transition-state theory on rev-vdW-DF2//r²SCAN+rVV10 run on amorphous Si₃N₄ surface with 4.3 NH₂ nm⁻² and 4.3 NH nm⁻², reaction [C5H7O2]* + Hf(MeCp)2Me(OMe) → Me* + [C5H7O2]Hf(MeCp)2(OMe) (Hf(MeCp)2Me(OMe) = methoxo(methyl)bis(methylcyclopentadienyl)hafnium) at a full inhibitor layer of acetylacetone (enol) (bound by Hacac + NH2* → C5H7O2* + NH3; 3.4 per nm²), less one molecule per cell,, in-plane cell area 1.16 nm², pressure of the gas 10 Pa (remark: not checked against measurements; a higher saddle may lie on the way; an unconfirmed saddle; its edge-sharing tetrahedra may be unusually reactive; one patch of a glass that a learned potential made; the slab has a lower form; with estimated vibrations) finished: log10 of the forward rate constant from the adsorbed state (s⁻¹) at 250 °C = -22.9
transition-state theory on HSE06-D3(BJ)//r²SCAN+rVV10 run on amorphous Al₂O₃ with 7.2 OH per 100 Å² of surface, reaction [C2H5S]* + MoO2Cl2 → Cl* + [C2H5S]MoO2Cl at a full inhibitor layer of ethanethiol (bound by EtSH + OH* → C2H5S* + H2O; 4.5 per nm²), less one molecule per cell,, in-plane cell area 1.11 nm², pressure of the gas 10 Pa (remark: not checked against measurements; one patch of a glass that a learned potential made; the slab has a lower form; with estimated vibrations) finished: log10 of the forward rate constant from the adsorbed state (s⁻¹) at 400 °C = 7.1
transition-state theory on HSE06-D3(BJ)//r²SCAN+rVV10 run on amorphous SiO₂ with 4.1 OH per 100 Å² of surface, reaction O-H* + Ru(PhEt)(Et-chd) → O-Ru(PhEt)(Et-chd·H)* (Ru(PhEt)(Et-chd) = (1-ethyl-1,4-cyclohexadiene)(ethylbenzene)ruthenium) at a full inhibitor layer of acetic acid (bound by AcOH + OH* → C2H3O2* + H2O; 3.4 per nm²), in-plane cell area 1.45 nm², pressure of the gas 10 Pa (remark: not checked against measurements; a spectator ligand has slipped on or left its metal; an unconfirmed saddle; one patch of a glass that a learned potential made; the slab has a lower form; with estimated vibrations) finished: log10 of the forward rate constant from the adsorbed state (s⁻¹) at 250 °C = -16.1
transition-state theory on rev-vdW-DF2//r²SCAN+rVV10 run on bare Ru(0001) surface, reaction HfCp(NMe2)3 → Hf(C5H5)(NMe2)2* + NMe2* (HfCp(NMe2)3 = (cyclopentadienyl)tris(dimethylamido)hafnium) at a full inhibitor layer of HCOOH (bound by HCOOH → CHO2* + ½ H2; 7.6 per nm²), less one molecule per cell,, in-plane cell area 1.57 nm², pressure of the gas 10 Pa (remark: not checked against measurements; an unconfirmed saddle; the inhibitors move aside, over an unknown barrier; with estimated vibrations) finished: log10 of the forward rate constant from the adsorbed state (s⁻¹) at 250 °C = -10.8
transition-state theory on ωB97M-V//r²SCAN+rVV10 run on amorphous HfO₂ with 6.7 OH per 100 Å² of surface, reaction Ru(tmm)(CO)3 → Ru(tmm)(CO)2* + CO (Ru(tmm)(CO)3 = tricarbonyl(trimethylenemethane)ruthenium) at a full inhibitor layer of acetic acid (bound by AcOH + OH* → C2H3O2* + H2O; 6.7 per nm²), less one molecule per cell,, in-plane cell area 1.19 nm², pressure of the gas 10 Pa (remark: not checked against measurements; a surface atom is drawn up, over an unknown barrier; from a constrained structure, not a true saddle; one patch of a glass that a learned potential made; with estimated vibrations) finished: log10 of the forward rate constant from the adsorbed state (s⁻¹) at 250 °C = -34.8
transition-state theory on rev-vdW-DF2//r²SCAN+rVV10 run on bare W(110), reaction [C4H12NSi]* + Hf(NMe2)4 → NMe2* + [C4H12NSi]Hf(NMe2)3* (Hf(NMe2)4 = tetrakis(dimethylamido)hafnium) at a full inhibitor layer of bis(dimethylamino)dimethylsilane (bound by SiMe2(NMe2)2 → SiC4H12N* + C2H6N*; 1.3 per nm²), 1.48 nm² cell, gas at 10 Pa (remark: not checked against measurements; from a constrained structure, not a true saddle; with estimated vibrations) finished: log10 of the forward rate constant from the adsorbed state (s⁻¹) at 250 °C = -20.6
transition-state theory on rev-vdW-DF2//r²SCAN+rVV10 run on H-passivated Si(100)-2×1 with each dimer atom bonded to one H, reaction Si-H* + MoO2Br2 → Si-(MoO2Br2·H)*, in-plane cell area 1.18 nm², pressure of the gas 10 Pa (remark: this method missed its lab check on sticking probabilities; with estimated vibrations) finished: log10 of the forward rate constant from the adsorbed state (s⁻¹) at 250 °C = 5.6
transition-state theory on rev-vdW-DF2//r²SCAN+rVV10 run on bare Cu(111), reaction AlMe2(OiPr) → AlMe2* + OiPr* (AlMe2(OiPr) = isopropoxodimethylaluminium), 0.88 nm² cell, gas at 10 Pa (remark: this method missed its lab check on sticking probabilities; with estimated vibrations) finished: log10 of the forward rate constant from the adsorbed state (s⁻¹) at 250 °C = 4.6